PBEsol on HSE06 geometries predicts that Cd on In's site in bixbyite In2O3 (Ia-3) (charge 0, spin 1/2, on the In site with 6 O at a mean 2.19 Å, about C2 symmetry, nucleus: In with 6 O at 2.13 to 2.24 Å, 2.24 Å from the atom with the most spin, mean of 2 alike) (remark: the sign means little, as η is near 1) has a C_Q(¹¹⁵In) of 98.3 MHz.
TASK on r²SCAN geometries gives CdTe (F-43m) with P on 6.25% of the Te sites (9.0×10²⁰ cm⁻³) (periodic array of neutral dopants, at the undoped r2SCAN+rVV10 lattice, no spin-orbit coupling) (remark: not checked against measurements) a number of delocalised holes introduced per dopant of 1.
r²SCAN+rVV10 gives N-covered Al(100) at a coverage of 9.4 N atoms/nm², starting from the clean surface (1.27 nm² surface cell) (remark: a rebuilt layer, which a real surface needn't reach) a ⟨q_Bader⟩ before modification, surface Al sites taking up 1 added N of 0.00 e, a mean QTAIM (Bader) atomic charge of surface Al in the modified surface, 1 added N attached of 0.67 e, a mean Al–Al back-bond length before modification, for back bonds that stay intact, surface Al bonded to 1 of the added N of 2.837 Å and a final mean length of surviving Al–Al back bonds at surface Al coordinated by 1 added N of 2.946 Å.
r²SCAN+rVV10 predicts that the band of the rock of CH3 bonded to Al and Mo (the lower in wavenumber of 2 such; one mode per cell) at the reacting site after the step AlHMe2 → AlMe2* + H* on bare (110)-oriented Mo (cell area 1.1 nm²) (remark: the product may have lower forms) has a weight of the assigned motion in the band of 75 %.
LAK on r²SCAN geometries predicts that an In atom (bonded to 4 O at 2.00 to 2.10 Å) in amorphous In-Ga-Zn-O (In:Ga:Zn = 4:1:1) (sample 7, generated by quenching, no defect introduced) (remark: such values missed their lab check, which had only other elements; a learned potential made the glass) has an indium-115 quadrupolar coupling C_Q of 200 MHz.
transition-state theory with Eckart tunneling on PBE0-D3(BJ)//ωB97X-D3(BJ) gives the gas-phase abstraction reaction Ru(C4H6)(PhEt) + NH2 → Ru(cyclo[C(CH2CH2)CHCHCHCHCH])(CH2CHCHCH2) + NH3 (PhEt: ethylbenzene) (remark: not checked against measurements) a log10(k_∞/cm³ molecule⁻¹ s⁻¹) at 100 °C of -15.9, a log10(k_∞/cm³ molecule⁻¹ s⁻¹) at 200 °C of -15.6, a log10(k_∞/cm³ molecule⁻¹ s⁻¹) at 300 °C of -15.3 and a log10(k_∞/cm³ molecule⁻¹ s⁻¹) at 400 °C of -15.0.
rev-vdW-DF2 predicts that the band of the antisymmetric Mo-O stretch of O bonded to In and Mo (one mode per cell) at the reacting site after the step MoO2Cl2 → MoO2Cl* + Cl* on bare (110) surface of InAs (cell area 1.6 nm²) (remark: not checked against measurements; the product may have lower forms) has a surface-normal component of the infrared intensity per cell of 0.0 km/mol.
DFT (PBEsol) gives the band of the Al-O stretch of O bonded to Al and two Zn (mixed with the skeletal bend at Zn bonded to four O; one mode per cell) at the reacting site before the step O-AlCl2* + H2O → O-AlCl(OH)* + HCl (earlier: AlCl3 monomer binds at O-H and loses Cl as HCl) on amorphous InGaZnO4 with 6.9 OH/nm² (cell area 1.2 nm²) (remark: not checked against measurements; one small patch, and a learned potential made the glass; rough, from few k-points) an infrared intensity per cell, sum of the two in-plane polarizations of 360 km/mol.
HSE06 (partly with r²SCAN force constants) + T-matrix and Boltzmann transport gives Fe on Al's site in zinc-blende AlP (F-43m) (neutral, 5 unpaired electrons, 1e20 defects/cm³) (remark: the same calculation in r2SCAN missed its lab check; leaves out scattering by the defect's spin or reorientation) an average phonon-defect scattering rate at 1 THz due to the mass difference only of 0.042 ns⁻¹, an average phonon-defect scattering rate at 1.5 THz due to the mass difference only of 0.26 ns⁻¹, an average phonon-defect scattering rate at 2 THz due to the mass difference only of 1.1 ns⁻¹, an average phonon-defect scattering rate at 3 THz due to the mass difference only of 18 ns⁻¹, an average phonon-defect scattering rate at 4 THz due to the mass difference only of 46 ns⁻¹ and an average phonon-defect scattering rate at 6 THz due to the mass difference only of 25 ns⁻¹.
DFT (r2SCAN) gives vacancy-assisted iron migration in IrAl (Pm-3m) (on the Ir sublattice, in a pair with one Ir vacancy) a Bader charge on Fe at the saddle point of -1.36 e, a transition-state iron magnetic moment of 1.16 μB, a saddle-point relaxation volume of -1.3 Å3, a d_min(Fe-Al) at the TS of 2.24 Å and a d_min(Fe-Ir) at the TS of 2.91 Å.
ωB97X-D3(BJ) predicts that the gas-phase ligand exchange MeCpPtMe3 + SiCl4 → MeCpPtMe2Cl + SiCl3CH3 has a ΔS‡(298 K, 1 bar) relative to separated reactants on the singlet surface of -186.9 J/(mol K) and a change in zero-point energy on going from the free reactants to the singlet transition state of 3.3 kJ/mol.
HSE06 on r²SCAN geometries predicts that an O atom (bonded to 1 Ga and 3 Zn; 3.04 Å from the defect) at an O vacancy holding one H (charge +1; as H on metal; the missing O was bonded to 1 In, 1 Ga and 2 Zn; nearest metals Zn at 1.9 Å, Zn at 2.0 Å, Ga at 2.4 Å, In at 2.4 Å and Zn at 2.9 Å) in amorphous In-Ga-Zn-O (In:Ga:Zn = 1:3:6) (remark: such values missed their lab check; a learned potential made the glass) has a ¹⁷O NMR quadrupolar coupling parameter C_Q of 4.07 MHz.
r²SCAN+rVV10 predicts that RuCp2 adsorbed on graphite(0001) (0.77 intact molecules per nm²) has a net charge of the adsorbed species by Bader partitioning of -0.01 e and a ΔWF on adsorption of -0.03 eV.
r²SCAN with a full core hole predicts that an O atom (neighbours Ga at 1.94 Å (which has 3 O), Zn at 2.01 Å (4 O), Ga at 2.03 Å (4 O), Ga at 2.05 Å (5 O); 2.3 Å from the defect) at an O vacancy (charge 0; the missing O was bonded to 3 Ga; nearest metals Ga at 1.5 Å, Ga at 1.6 Å, Ga at 2.1 Å, Ga at 3.6 Å and Ga at 3.7 Å) in a-Ga-Zn-O (cation ratio Ga:Zn = 5:1) (spectral broadening 1 eV, measured ZnO peak used as the energy calibration standard) (remark: such values missed their lab check; a learned potential made the glass) has an O K-edge absorption onset at a cross section of 0.25 Mb of 532.23 eV, a centre of gravity of the oxygen K-edge X-ray absorption spectrum over 528–548 eV of 538.93 eV, a 1st peak energy in O K-XANES (of 5 peaks) of 535.0 eV, an O K-edge photoabsorption peak location (no. 2 of 5) of 537.4 eV, a photon energy at the 3rd of 5 O K-edge absorption maxima of 539.8 eV and a 4th peak energy in O K-XANES (of 5 peaks) of 542.0 eV.
r²SCAN+rVV10 gives one Ag atom adsorbed on the Cu(111) slab with an applied equibiaxial tensile strain of 3% a nearest-neighbor Cu distance at the lowest-energy site of 2.53 Å, a Δz from the clean surface's topmost atom, at the most stable binding site of 2.01 Å, a Bader charge at the lowest-energy site of -0.01 e, an abs(μ_spin) on the adatom (Hirshfeld, lowest site) of 0.00 μB and an E(hcp) − E(fcc) of 0.011 eV.
r²SCAN+rVV10 gives polar orthorhombic (Pca21) Hf0.5Zr0.5O2 with Se on 3.12% of the anion sites (stress-free, one quasi-random Hf16Zr16O62Se2 cell, uniform polarization reversal through the tetragonal structure) (remark: this method missed its lab check; the tetragonal structure is distorted; real films switch at far lower fields) an E_c,int from the path's maximum slope, forward direction of 16.0 MV/cm and a homogeneous-switching coercive field from the path's steepest slope, backward of 14.1 MV/cm.